Task: estimate the r2SCAN+U result for CaLaMnFeO6 (No. 7).
Answer: modulus of rigidity 95 GPa and modulus of elasticity in tension 244 GPa

Q: What does r²SCAN give for TaFeP (No. 62)?
A: The modulus of rigidity is 158 GPa and the modulus of elasticity in tension is 401 GPa.

Q: What does r²SCAN give for Sc3C (No. 166)?
A: The formation energy is -0.36 eV atom⁻¹.

Q: What does r²SCAN give for YTaB4 (Pbam)?
A: The crystal density is 7.92 g/cc, the decomposition energy ΔEd (compound minus competing phases) is 97 meV/atom, the cohesive energy is 6.83 eV atom⁻¹ and the electronic density of states at the Fermi level N(EF) is 0.13 per eV per atom.

Q: What does r2SCANh give for PbMg4Ti5O16 (No. 8)?
A: The calculated electronic band gap is 3.37 eV.

Q: What does r2SCAN+rVV10 give for La8P4S3 (No. 166)?
A: The net magnetic moment μ is 0.00 μ_B/atom.

Q: What does r²SCAN give for a tetragonal Mo2B(211) slab?
A: The work function φ is 4.69 eV.

Q: What does r²SCAN give for NbFe3Ni12 (No. 123) (remark: the magnetic order is undecided)?
A: The maximum local magnetic moment is 3.26 μ_B, the μ_0M_s is 0.00 T, the magnitude of the spin polarization at the Fermi level is 0.00 % and the energetic preference for ferromagnetism over the lowest-lying alternative ordering is -1 meV per magnetic atom.